DFT results

r2SCAN with HSE06 band edges + a polaron self-interaction correction gives substitutional yttrium on the indium site in InAl7N8 (Cm) (alloy with an ordered atomic arrangement) a ZPL position for electron capture by a center of charge +1 of 3.94 eV, a reorganization energy for electron capture by the q = +1 defect of 0.64 eV, a mean phonon energy ħω for electron capture at q = +1 of 68 meV, a lower limit of the Huang-Rhys parameter for electron capture at q = +1 of 9.5, a classical barrier for electron capture by multiphonon emission at a center of charge +1 of 4.24 eV and a PL FWHM (300 K, electron capture, initial charge +1) of 0.53 eV.

RPBE//r2SCAN+rVV10 predicts that the reaction O-H* + Zr(NEtMe)4 → O-Zr(NEtMe)3* + HNEtMe (first ligand exchange) on hydroxylated monoclinic ZrO2(-111), with 4.5 bridging OH per nm² (1.33 nm² cell) (remark: r2SCAN+rVV10 missed its lab check on barriers; crowded by its periodic images) has a transition-state energy relative to the adsorbed state of -0.10 eV, an apparent activation energy (TS relative to the separated reactants) of 1.55 eV and a backward barrier from the adsorbed products of 0.88 eV.

LAK on r2SCAN geometries gives an In atom (neighbours O at 2.12, 2.21, 2.22, 2.25 and 2.46 Å; H at 1.79 Å; nearest metal Ga at 3.09 Å; 1.79 Å from the defect) at an O vacancy holding two H (charge 0; as two H on metals; the missing O was bonded to 2 In, 1 Ga and 1 Zn; nearest metals Ga at 1.8 Å, In at 2.2 Å, In at 2.3 Å, Zn at 2.3 Å and In at 3.6 Å) in amorphous InGaZnO4 quenched at 270 K/ps (remark: such values missed their lab check, which had only other elements; a learned potential made the glass) a quadrupole coupling constant C_Q of ¹¹⁵In of -344 MHz and an EFG tensor asymmetry of 0.40.

DD-RSH-CAM predicts that substitutional phosphorus on the oxygen site in trigonal YOF (remark: the host's gap may be too wide; this method missed its lab check) has a transition level ε(3+/+) measured from the VBM of 4.29 eV, a transition level ε(3+/+) measured down from the CBM of 4.23 eV, a transition level ε(+/-) measured from the VBM of 4.59 eV and a transition level ε(+/-) measured down from the CBM of 3.94 eV.

r2SCAN gives substitutional manganese on the silicon site in zinc-blende SiGe (ordered phase of the alloy, minimum-energy defect configuration at each q) (remark: not checked against measurements) an acceptor ionization energy (0/-) of 0.32 eV, a pressure coefficient of the energy separation from the VBM up to the (0/-1) level of 5 meV/GPa and a ∂(E_CBM − ε(0/-1))/∂P of -23 meV/GPa.

DD-r2SCAN predicts that substitutional aluminum on the gallium site in wurtzite GaN (ground-state structure at each charge state q) (remark: not checked against measurements) has an algebraically smallest eigenvalue of Pij, the elastic dipole tensor, in the 0 charge state (positive if the crystal expands) of -2.7 eV, an intermediate eigenvalue of the elastic dipole tensor in charge state 0 (positive for lattice expansion) of -2.4 eV and a maximum eigenvalue of the elastic dipole tensor Pij for q = 0 (positive = expansive) of -2.4 eV.

HSE06 gives an O vacancy with added H near the interface of SiO2 on 4H-SiC(11-20) (0.6 Å into the amorphous SiO2 from interface 1) (remark: one site in one model; one charge is only metastable; the passivant doesn't stay bonded at the defect; this method missed its lab check) an E(+3/+2) − EV in terms of the 4H-SiC valence band edge of -0.56 eV, an E(+3/+1) − EV in terms of the 4H-SiC valence band edge of -0.67 eV and an E(+2/+1) − EV in terms of the 4H-SiC valence band edge of -0.77 eV.

scalar-relativistic MP2 gives an isolated system of one neutral helium atom and one neutral boron atom (energies in the center-of-mass system, classical scattering by the repulsive branch of the lowest state identified) (remark: not checked against measurements) an elastic momentum-transfer cross section Qm at 100 eV of 0.569 Å², an elastic momentum-transfer cross section Qm at 300 eV of 0.222 Å² and an elastic momentum-transfer cross section Qm at 1000 eV of 0.0549 Å².

PBEsol ΔSCF on r2SCAN+rVV10 geometries gives a C atom (bonded to H, C and N; one of 2 alike) of intact adsorbed 1,3-dimethylimidazol-2-ylidene on dehydrated a-SiO2 (strained, exposed Si sites, 1.4 free OH nm⁻²) (θ = 0.69 nm⁻²) (remark: not checked against measurements; one small patch, and a learned potential made the glass; the surface is metastable, as it has a lower form) a core-level C 1s binding-energy shift (relative to C bonded to H, C and N in gaseous IMe) of 1.39 eV.

B2GP-PLYP-D3(BJ)//ωB97X-D3(BJ) predicts that gaseous CH3 (name: methyl radical) (remark: not checked against measurements) has a vertical ionization energy of 9.73 eV and a vertical electron detachment energy of the anion of 0.29 eV.

r2SCAN-D4//ωB97X-D3(BJ) gives CrH → Cr + H (gas phase) (remark: not checked against measurements) a bond dissociation energy at 0 K of 2.15 eV.

r2SCAN gives Zr2Ni2Sn (P4/mbm) (remark: not checked against measurements; the lattice has imaginary phonons at 295 K in one or more functionals) a percentage Sn s character of the projected density of states at the Fermi level of 1 % and a Sn p-state weight in the summed PDOS at EF of 8 %.